First-principles data

[r2SCAN+U] SrCr(PO4)2 (P-1, no. 2): magnitude of the Cr quadrupole coupling constant = 25.1 MHz, Cr NQR frequency ν_NQR (highest line) = 12.9 MHz
[r2SCAN+rVV10] C6H5N3OS (P2_1, no. 4): magnitude of the S quadrupole coupling constant = 35.4 MHz, S NQR frequency ν_NQR (highest line) = 19.0 MHz
[r2SCAN+U] CuMnTaO6 (P42nm): magnitude of the Mn quadrupole coupling constant = 5.99 MHz, Mn NQR frequency ν_NQR (highest line) = 1.68 MHz, V_zz at the Ta nucleus = -15.1 ×10²¹ V/m², η_Q(Ta) = 0.33, magnitude of the Ta quadrupole coupling constant = 1161 MHz, Ta NQR frequency ν_NQR (highest line) = 246 MHz
[r2SCAN+rVV10] LiAsTe2 (Cc): magnitude of the As quadrupole coupling constant = 88.2 MHz, As NQR frequency ν_NQR (highest line) = 45.0 MHz
[r2SCAN] intermetallic TiPd2Ag (P4/mmm, no. 123): magnitude of the Pd quadrupole coupling constant = 80.5 MHz, Pd NQR frequency ν_NQR (highest line) = 24.1 MHz, V_zz at the Ag nucleus = 6.86 ×10²¹ V/m², η_Q(Ag) = 0.00
[r2SCAN] ScIrPtGa (Pmmm): magnitude of the Ga quadrupole coupling constant = 10.6 MHz, Ga NQR frequency ν_NQR (highest line) = 5.63 MHz
[r2SCAN+rVV10] rubidium potassium sodium bromide Rb2KNa3Br6 (C2/m, no. 12): magnitude of the K quadrupole coupling constant = 1.48 MHz, K NQR frequency ν_NQR (highest line) = 0.751 MHz
[r2SCAN] Ag2PO4 (Fddd): magnitude of the O quadrupole coupling constant = 4.72 MHz, O NQR frequency ν_NQR (highest line) = 1.27 MHz
[r2SCAN] lanthanum copper silicide LaCuSi (Immm, no. 71): magnitude of the Cu quadrupole coupling constant = 49.1 MHz, Cu NQR frequency ν_NQR (highest line) = 24.6 MHz, V_zz at the Si nucleus = 2.16 ×10²¹ V/m², η_Q(Si) = 0.00
[r2SCAN] ScSbO4 (I4_1md, no. 109): magnitude of the Sb quadrupole coupling constant = 145 MHz, Sb NQR frequency ν_NQR (highest line) = 42.9 MHz
[r2SCAN] scheelite LuVO4: magnitude of the V quadrupole coupling constant = 7.01 MHz, V NQR frequency ν_NQR (highest line) = 1.50 MHz, V_zz at the O nucleus = 3.19 ×10²¹ V/m², η_Q(O) = 0.65, magnitude of the O quadrupole coupling constant = 1.97 MHz, O NQR frequency ν_NQR (highest line) = 0.554 MHz
[r2SCAN] Hf2Ru5B2Sb (P4/mbm): magnitude of the B quadrupole coupling constant = 0.151 MHz, B NQR frequency ν_NQR (highest line) = 0.086 MHz, V_zz at the Sb nucleus = 14.8 ×10²¹ V/m², η_Q(Sb) = 0.00, magnitude of the Sb quadrupole coupling constant = 194 MHz, Sb NQR frequency ν_NQR (highest line) = 58.2 MHz